Calculated properties

r²SCAN gives Ni₃IrB₂ [C2/m] an elastic constant (C46) of -34.5 GPa.